* amorphous In-Zn-O with In:Zn = 1:3, Zn atom (with a share of the trapped electrons; neighbours O at 1.95 and 1.96 Å; nearest metal In at 2.72 Å; 1.53 Å from the defect) at an O vacancy holding one H (charge -1; as H on metal; the missing O was bonded to 1 In and 3 Zn; nearest metals Zn at 1.5 Å, Zn at 2.0 Å, Zn at 2.1 Å, In at 2.1 Å and In at 3.5 Å): r2SCAN meta-GGA (remark: a learned potential made the glass; it may ionize in a larger cell; metals trap two of the electrons, and in HSE06 such forms are almost never as stable as charge +1) change in atomic-sphere s occupancy Δns (same atom, with the defect minus without) 0.09